Formula  Space group  Case  Theory  Half the trace of the surface stress tensor (tensile positive) [N/m]
trigonal lithium hexafluorozirconate(10-10) surface  -  LiF2-terminated, with ZrF2 beneath  r2SCAN  0.2
Ca2 O6 Sc1 Ta1(10-1) surface  P2_1/m  CaO2-terminated, with Ca beneath  r2SCAN  -0.2
KLi2BO3  Pnma  (011) surface, ending in Li over K  r2SCAN  0.0
ScFe6Ge6  P6/mmm  (10-11) surface, ending in 2 Ge over 3 Fe  r2SCAN  2.1
nickel nitride (Ni3N)  P6_322  (10-10) surface plane, Ni2N-terminated, with 2 Ni beneath  r2SCAN  1.6
Cu2 Ga5 Sr1(011) surface  Immm  terminated by half a plane of Sr, with Ga beneath  r2SCAN  1.2
B2 O16 Pt1 S4(-111) surface  P-1  O-terminated, with BO beneath  r2SCAN+rVV10  0.1
In3 Ir1(001) surface  P4_2/mnm  In-terminated, with IrIn beneath  r2SCAN  0.4
Cs2 P1 Se5(001) surface  P-1  Se-terminated, with Cs beneath  r2SCAN+rVV10  0.3
Ge1 Pr5 Si2(110) surface  I4/mcm  terminated by half a plane of Pr2Ge2, with 2 Pr beneath  r2SCAN  0.7
Cu1 F12 Pt2(011) surface  P-1  F-terminated, with F and F beneath  r2SCAN+rVV10  0.3
F3 I1 Sn2(172) surface  Cmcm  F3 I1 Sn2-terminated, with F3 I1 Sn2 beneath  r2SCAN  0.0